DFT results

Task: estimate the DFT (r2SCAN) result for Si on N's site next to interstitial O in β-Si3N4 in P63/m (charge -3, on the N site with 3 Si at 1.73 to 1.74 Å) (remark: such values missed their lab check).
Answer: initial-state N 1s binding-energy shift from the perfect crystal (one atom 3.2 Å from the defect's centre) -2.02 eV, initial-state N 1s binding-energy shift from the perfect crystal (one atom 3.4 Å from the defect's centre) -1.48 eV and initial-state N 1s binding-energy shift from the perfect crystal (one atom 3.6 Å from the defect's centre) -1.78 eV

Q: What does DFT (r2SCAN) give for a complex of the N self-interstitial and Al-site Ge (N_i–Ge_Al) in wurtzite aluminum nitride in P6_3mc, hexagonal (in the q = -2 charge state) (remark: such values missed their lab check)?
A: The initial-state N 1s binding-energy shift from the perfect crystal (one atom 3.6 Å from the defect's centre) is -0.51 eV, the initial-state N 1s binding-energy shift from the perfect crystal (mean over 2 atoms 4.4 Å from the defect's centre) is -1.58 eV and the initial-state N 1s binding-energy shift from the perfect crystal (one atom 5.0 Å from the defect's centre) is -1.52 eV.

Q: What does DFT (r2SCAN) give for a complex of the N self-interstitial and Ga-site Si (N_i–Si_Ga) in wurtzite gallium nitride in P6_3mc, hexagonal (in the q = 0 charge state) (remark: such values missed their lab check)?
A: The initial-state N 1s binding-energy shift from the perfect crystal (one atom 0.8 Å from the defect's centre) is -0.77 eV, the initial-state N 1s binding-energy shift from the perfect crystal (one atom 2.0 Å from the defect's centre, the lower in value of 2 sorts there) is -0.80 eV, the initial-state N 1s binding-energy shift from the perfect crystal (one atom 2.0 Å from the defect's centre, the higher in value of 2 sorts there) is 0.16 eV, the initial-state N 1s binding-energy shift from the perfect crystal (mean over 2 atoms 2.2 Å from the defect's centre) is 0.40 eV, the initial-state N 1s binding-energy shift from the perfect crystal (mean over 2 atoms 3.3 Å from the defect's centre) is -0.15 eV and the initial-state N 1s binding-energy shift from the perfect crystal (mean over 2 atoms 4.6 Å from the defect's centre) is -0.35 eV.

Task: estimate the DFT (r2SCAN) result for N-site O (O_N) in h-boron nitride (expt. lattice, Q = +1) (remark: such values missed their lab check).
Answer: initial-state N 1s binding-energy shift from the perfect crystal (mean over 6 atoms 2.5 Å from the defect's centre) 1.34 eV and initial-state N 1s binding-energy shift from the perfect crystal (one atom 3.6 Å from the defect's centre) 0.61 eV